Computed values

rev-vdW-DF2 gives Zr3S5Te in P3m1 a density of states within about 0.2 eV of the Fermi level of 0.225 states/eV per atom.

DFT (PBEsol) gives HfTa2W3 in Amm2 a density of states within about 0.2 eV of the Fermi level of 0.874 states/eV per atom, a shear modulus (Hill average) of 81.30 GPa, a Young's modulus (Hill average) of 218.3 GPa, a Drude plasma energy (mean over directions) of 6.579 eV, a resistivity times mean free path, ρλ (mean over directions) of 6.963 10⁻¹⁶ Ω m² and a Poisson's ratio (Hill average) of 0.342.

r2SCAN+SOC predicts that PbSiGe6 in I-4 (+2% equibiaxial strain in (001)) has a density of states within about 0.2 eV of the Fermi level of 0.018 states/eV per atom, an energy relative to the unstrained cell of 6.912 meV/atom and a mean in-plane stress, positive in tension of 2.207 GPa.

rev-vdW-DF2 predicts that Ti2InC MAX phase (+3.6% equibiaxial strain in (10-10)) has a density of states within about 0.2 eV of the Fermi level of 0.351 states/eV per atom.

LDA (VWN) gives ordered MoGe0.5Si1.5 in P4mm a density of states within about 0.2 eV of the Fermi level of 0.101 states/eV per atom.

hybrid DFT (HSE06) gives Ga3AsN2 in P3m1 a density of states within about 0.2 eV of the Fermi level of 0.085 states/eV per atom.

DFT-LDA gives Ta4NiCo in I422 a density of states within about 0.2 eV of the Fermi level of 0.930 states/eV per atom.

mBEEF gives NiPd2Zn in Fm-3m a density of states within about 0.2 eV of the Fermi level of 0.810 states/eV per atom, a mean Fermi velocity of 2.422 10⁵ m/s, a spin polarisation near the Fermi level of -79.88 % and a largest spin moment on one atom of 0.890 μB.